Calculated properties

PBEsol at r2SCAN's lattice predicts that a pair made of an interstitial N atom and an interstitial C atom (N_i–C_i) in c-Si (Cs-symmetric defect, net charge -1) has an average N–Si bond length (3 bonds of the defect N, 64-site supercell, single k-point) of 1.749 Å and an average C–Si bond length (3 bonds of the defect C, 64-site supercell, single k-point) of 1.789 Å.